| Formula | System | Theory | Remark | Disproportionation energy U_eff for 2 D^q → D^(q+1) + D^(q−1), q = 0 [eV] |
|---|---|---|---|---|
| Si dangling-bond site (neighbours: two C, one O) near the SiO<sub>2</sub>-on-3C-SiC(001) interface | 0.7 Å into the 3C-SiC from interface 1 | HISS | one site in one model; the same calculation in HSE06 failed its lab check | 1.66 |